{"formula": "gas-phase dissociation TiF4(PMe3) → TiF4 + PMe3", "xc": "r2SCAN-D4//ωB97X-D3(BJ)", "remark": "not checked against measurements", "bond dissociation energy (BDE) at 0 K [eV]": 0.70}